Computed values

MgTiCoRh (F-43m) by r²SCAN → N(EF) 0.35 per eV per atom
FeMg2Y2 (I4/mmm) by r²SCAN → Y 4d contribution to N(EF) in states per eV per Y atom 0.58, Fe 3d contribution to N(EF) in states per eV per Fe atom 1.40